Computed values

| crystal | symmetry | case | method | work function [eV] |
|---|---|---|---|---|
| hexagonal Zr₂Ta₂GaB₆ | P6̄m2 | (112̄8)-oriented surface | r2SCAN | 4.03 |
| tetragonal Ta₃P | I4̄ | (110)-oriented surface | r2SCAN | 3.69 |
| orthorhombic TaCoSi | Pnma | (112)-oriented surface, spin polarization neglected | PBEsol | 4.68 |
| Sc3P | Pnma | (301) surface | r2SCAN | 3.25 |
| tetragonal Co₂Rh₂Be₃Si | P4̄m2 | (113)-oriented surface, spin polarization neglected | r2SCAN | 4.66 |
| tetragonal ErIr₂Pt | P4/mmm | (311)-oriented surface | PBEsol | 4.15 |
| ErReB4 | Pbam | (110) surface | r2SCAN | 4.01 |
| trigonal NiTi₂Te₆ | P3̄m1 | (0001)-oriented surface, spin polarization neglected | r2SCAN | 4.91 |